formula  symmetry  theory  electron effective mass in the lightest direction [m_e]  electron effective mass in the heaviest direction [m_e]  conduction-band density of states effective mass [m_e]  energy separation to the next conduction band at the CBM [eV]  minimum eigenvalue of the hole effective-mass tensor [m_e]  highest hole effective mass in any crystal direction [m_e]
NaTl2ScCl6  Fm-3m, no. 225  r2SCAN  3.819  3.819  8.415  0.00  2.064  2.064